DFT results

[r2SCAN-D4//ωB97X-D3(BJ)] the gas-phase dissociative electron attachment e⁻ + WCp(CO)2(NO) → W(CO)2(NO) + Cp⁻ (remark: not checked against measurements): thermodynamic threshold energy at 0 K = 3.78 eV